First-principles data

| formula | space group | case | method | avg. 1NN radial relaxation around the defect (+ outward, − inward) [angstrom] | largest displacement of a host atom [angstrom] |
|---|---|---|---|---|---|
| MgSnZn2O4 | Pmm2 | neutral Sn vacancy, 32-atom cell | r²SCAN+D3(BJ) | 0.425 | 0.981 |
| monoclinic Na2Li2HfO4 | C2/m | neutral Li vacancy, calculated in a cell of 27 atoms | r2SCAN | 0.119 | 0.171 |
| rhombohedral Cs3Rb2CuSb2 | R-3m | neutral Cs vacancy (next to 2 Cs, 6 Rb and 6 Sb), calculated in a cell of 32 atoms | r2SCAN | -0.110 | 0.270 |
| trigonal Pt3Pd3GeSi2 | P3 | neutral Pt vacancy, calculated in a cell of 27 atoms | r2SCAN | -0.017 | 0.269 |